Simulation summary

Within ωB97M-V//ωB97X-D3(BJ), the homogeneous gas reaction in which W(CO)5 oxidatively adds CH3CH2I to afford W(C2H5)I(CO)5 (remark: this method missed its lab check on transition metals' reaction enthalpies) is found to have an enthalpy change of the reaction at 298 K of -92.0 kJ/mol, a ΔG_rxn (100 °C, 1 bar) of -28.8 kJ/mol, a ΔG_rxn (200 °C, 1 bar) of -11.5 kJ/mol, a ΔG_rxn (300 °C, 1 bar) of 5.7 kJ/mol and a ΔG_rxn (400 °C, 1 bar) of 22.6 kJ/mol.

the reaction of AlH(CH3)2 with HCOOH to form AlH(HCOO)(CH3) and CH4 in the gas phase was studied in PW6B95-D3(BJ)//ωB97X-D3(BJ), where its enthalpy change of the reaction at 298 K equals -214.8 kJ/mol.

the gas-phase reaction Ge(vinyl)Cl3 → GeHCl3 + C2H2 was studied in ωB97M(2)//PBE0-D3(BJ) (remark: not checked against measurements), where its reaction enthalpy ΔHr at T = 298 K equals 177.9 kJ/mol.

the gas-phase reaction Al(CH3CH2CH2CH2)(CH3)2 → Al(CH3CH2CH2CH2)(CH3) + CH3 was studied in rev-vdW-DF2//PBE0-D3(BJ) (remark: not checked against measurements), where its reaction enthalpy ΔrH at T = 298 K equals 328.6 kJ/mol.

Within ωB97M-V//ωB97X-D3(BJ), the reaction of HfF4 with HCl to form HfClF3 and HF in the gas phase (remark: this method missed its lab check on transition metals' reaction enthalpies) is found to have an enthalpy change of the reaction at 298 K of 23.5 kJ/mol, a ΔG_rxn (100 °C, 1 bar) of 20.1 kJ/mol, a ΔG_rxn (200 °C, 1 bar) of 19.2 kJ/mol, a ΔG_rxn (300 °C, 1 bar) of 18.4 kJ/mol and a ΔG_rxn (400 °C, 1 bar) of 17.6 kJ/mol.

Within r2SCAN-D4//PBE0-D3(BJ), the gas-phase reaction HfCp(NMe2)3 → HfCpH(NMe2)2 + MeN=CH2 (remark: not checked against measurements) is found to have a reaction enthalpy ΔHr at T = 298 K of 184.4 kJ/mol.

the gas-phase reaction Si(CH3)3(N(C(CH3)(NCH(CH3)2))(CH(CH3)2)) → Si(CH3)3(N(C(CH3)(NCHCH3))(CH(CH3)2)) + CH3 was studied in rev-vdW-DF2//PBE0-D3(BJ) (remark: not checked against measurements), where its reaction enthalpy ΔrH at T = 298 K equals 289.5 kJ/mol.

Within ωB97M-V//ωB97X-D3(BJ), the gas-phase reaction Si(CH3)2(N(CH3)2)2 + SiCl(OSiH3)3 → SiCl(CH3)2(N(CH3)2) + Si(OSiH3)3(N(CH3)2) (second reactant: a molecular model of a chloride; surface modeled: silica) (remark: not checked against measurements) is found to have an enthalpy change of the reaction at 298 K of -26.8 kJ/mol, a ΔG_rxn (100 °C, 1 bar) of -24.8 kJ/mol, a ΔG_rxn (200 °C, 1 bar) of -24.8 kJ/mol, a ΔG_rxn (300 °C, 1 bar) of -24.9 kJ/mol and a ΔG_rxn (400 °C, 1 bar) of -25.0 kJ/mol.

Within r2SCAN+rVV10//PBE0-D3(BJ), the gas-phase reaction Al(N(CH3)2)2(iPr-amd) → Al(CH3CH(CH2)NC(CH3)NCH(CH3)CH3)(N(CH3)2) + HN(CH3)2 (iPr-amd: N,N'-diisopropylacetamidinate) (remark: not checked against measurements) is found to have a reaction enthalpy ΔrH at T = 298 K of 213.3 kJ/mol.

Within ωB97M-V//ωB97X-D3(BJ), the gas-phase silylation AlF3 + SiH2Cl2 → Al(SiHCl2)F2 + HF (remark: not checked against measurements) is found to have an enthalpy change of the reaction at 298 K of 176.6 kJ/mol, a ΔG_rxn (100 °C, 1 bar) of 176.8 kJ/mol, a ΔG_rxn (200 °C, 1 bar) of 177.5 kJ/mol, a ΔG_rxn (300 °C, 1 bar) of 178.2 kJ/mol and a ΔG_rxn (400 °C, 1 bar) of 179.0 kJ/mol.

the gas-phase reaction Hf(CH3O)(MeCp)2(CH3) + cyclo[NHSiH2NHSiH2] → Hf(NHSiH2NHSiH2CH3)(CH3O)(MeCp)2 (second reactant: a molecular model of a silazane ring of two Si; surface modeled: silicon nitride) was studied in PW6B95-D3(BJ)//ωB97X-D3(BJ) (remark: not checked against measurements; a structure keeps a stray imaginary mode), where its enthalpy change of the reaction at 298 K equals -138.0 kJ/mol.

Within rev-vdW-DF2//PBE0-D3(BJ), the gas-phase reaction Zr(N(CH3)2)4 → ZrH(N(CH3)2)3 + CH3NCH2 (remark: not checked against measurements) is found to have a reaction enthalpy ΔrH at T = 298 K of 180.7 kJ/mol.

the gas-phase reaction Cu(acac)2 → Cu(CH3C(O)CHCO)(acac) + CH3 (acac: acetylacetonate) was studied in RPBE//PBE0-D3(BJ) (remark: not checked against measurements), where its reaction enthalpy ΔrH at T = 298 K equals 234.7 kJ/mol.

the gas-phase reaction SiH3OCH(CH2N(CH3)2)(CH3) → SiHOCH(CH2N(CH3)2)(CH3) + H2 was studied in r2SCAN+rVV10//PBE0-D3(BJ) (remark: not checked against measurements), where its reaction enthalpy ΔrH at T = 298 K equals 125.6 kJ/mol.

the gas-phase ligand exchange MoH2Cp2 + BCl3 → MoHCp2Cl + BHCl2 was studied in ωB97M-V//ωB97X-D3(BJ) (remark: not checked against measurements), where its enthalpy change of the reaction at 298 K equals 13.1 kJ/mol, its ΔG_rxn (100 °C, 1 bar) equals 8.6 kJ/mol, its ΔG_rxn (200 °C, 1 bar) equals 7.8 kJ/mol, its ΔG_rxn (300 °C, 1 bar) equals 7.0 kJ/mol and its ΔG_rxn (400 °C, 1 bar) equals 6.3 kJ/mol.

the gas-phase reaction Cu(hfac)2 + NH3 → Cu(NH2)(hfac) + Hhfac (hfac: hexafluoroacetylacetonato) was studied in PBE0-D3(BJ) (remark: not checked against measurements), where its reaction enthalpy ΔHr at T = 298 K equals 107.0 kJ/mol and its reaction entropy at 298 K and 1 bar equals 60 J/(mol K).

Within ωB97M-V//ωB97X-D3(BJ), the gas-phase insertion reaction of SiH2 with GaF3 giving Ga(SiH2F)F2 is found to have an enthalpy change of the reaction at 298 K of -304.3 kJ/mol, a ΔG_rxn (100 °C, 1 bar) of -254.5 kJ/mol, a ΔG_rxn (200 °C, 1 bar) of -240.5 kJ/mol, a ΔG_rxn (300 °C, 1 bar) of -226.4 kJ/mol and a ΔG_rxn (400 °C, 1 bar) of -212.4 kJ/mol.

the gas-phase reaction SbH2(NiPr2) → SbH + HNiPr2 was studied in PBE0-D3(BJ) (remark: not checked against measurements), where its reaction enthalpy ΔHr at T = 298 K equals 63.2 kJ/mol and its reaction entropy at 298 K and 1 bar equals 152 J/(mol K).

the gas-phase reaction TeHPh → Te + C6H6 was studied in r2SCAN-D4//PBE0-D3(BJ) (remark: not checked against measurements; spin-orbit coupling is treated only roughly), where its reaction enthalpy ΔHr at T = 298 K equals 69.1 kJ/mol.

the gas-phase oxidative addition TaHCp2 + H2 → TaH3Cp2 was studied in ωB97M-V//ωB97X-D3(BJ) (remark: this method missed its lab check on transition metals' reaction enthalpies; strong spin-orbit coupling is left out), where its enthalpy change of the reaction at 298 K equals -117.4 kJ/mol, its ΔG_rxn (100 °C, 1 bar) equals -64.3 kJ/mol, its ΔG_rxn (200 °C, 1 bar) equals -49.7 kJ/mol, its ΔG_rxn (300 °C, 1 bar) equals -35.0 kJ/mol and its ΔG_rxn (400 °C, 1 bar) equals -20.2 kJ/mol.

Within rev-vdW-DF2//PBE0-D3(BJ), the gas-phase reaction Ni(CH2CHCH2)Cp → NiHCp + CH2CCH2 (remark: not checked against measurements) is found to have a reaction enthalpy ΔrH at T = 298 K of 309.1 kJ/mol.

the vapor-phase conversion of RuF5 and BH3 into RuHF4 and BH2F by exchange of ligands was studied in PW6B95-D3(BJ)//ωB97X-D3(BJ) (remark: not checked against measurements), where its enthalpy change of the reaction at 298 K equals -239.3 kJ/mol.

Within CCSD(T)//PBE0-D3(BJ), the gas-phase reaction Ta(NEt)(OiPr)3 → Ta(NEt)(OH)(OiPr)2 + propene (remark: not checked against measurements) is found to have a reaction enthalpy ΔHr at T = 298 K of 72.9 kJ/mol.

Within PBE0-D3(BJ), the gas-phase reaction VEt4 + NH3 → VEt3(NH2) + C2H6 (remark: not checked against measurements) is found to have a reaction enthalpy ΔHr at T = 298 K of -108.2 kJ/mol and a reaction entropy at 298 K and 1 bar of 10 J/(mol K).